According to DFT (r2SCAN), an O atom (bonded to 1 In and 2 Ga; 3.04 Å from the defect) at an O vacancy holding one H (charge -1; as H on metal; the missing O was bonded to 1 In and 2 Ga; nearest metals Ga at 1.8 Å, Ga at 2.0 Å, In at 2.4 Å, Ga at 2.8 Å and In at 3.1 Å) in amorphous oxide of In and Ga in the atomic ratio 2:1 (remark: not checked against measurements; a learned potential made the glass; it may ionize in a larger cell; metals trap two of the electrons, and in HSE06 such forms are almost never as stable as charge +1; without the cell's charged background, about 0.2 eV higher per unit of positive charge; with the core hole its sign may differ) has an initial-state chemical shift of the O 1s binding energy from its mean in the defect-free film of -0.30 eV and an initial-state O 1s core-level binding energy shift relative to the same atom in the defect-free structure of -0.03 eV. According to DFT (r2SCAN), an O atom (bonded to 3 Ga; 3.24 Å from the defect) at interstitial H (charge -1; as a hydroxyl; nearest metals Ga at 2.5 Å, Ga at 2.7 Å, Ga at 3.1 Å, Ga at 3.3 Å and Ga at 3.3 Å) in amorphous oxide of Ga and Zn in the atomic ratio 2:1 (remark: not checked against measurements; a learned potential made the glass; metals trap two of the electrons; includes a lasting rearrangement of the glass; without the cell's charged background, about 0.2 eV higher per unit of positive charge; with the core hole its sign may differ) has an initial-state chemical shift of the O 1s binding energy from its mean in the defect-free film of -0.10 eV and an initial-state O 1s core-level binding energy shift relative to the same atom in the defect-free structure of -0.35 eV. At the DFT (r2SCAN) level, an O atom (bonded to 3 In and 1 Ga; 2.56 Å from the defect) at an O vacancy (charge +2; the missing O was bonded to 1 In and 2 Ga; nearest metals Ga at 1.8 Å, In at 2.1 Å, Ga at 2.6 Å, Ga at 3.2 Å and In at 3.3 Å) in amorphous oxide of In and Ga in the atomic ratio 1:2 (remark: not checked against measurements; a learned potential made the glass; includes a lasting rearrangement of the glass; without the cell's charged background, about 0.2 eV higher per unit of positive charge; with the core hole its sign may differ) shows an initial-state chemical shift of the O 1s binding energy from its mean in the defect-free film of -0.11 eV and an initial-state O 1s core-level binding energy shift relative to the same atom in the defect-free structure of 0.05 eV.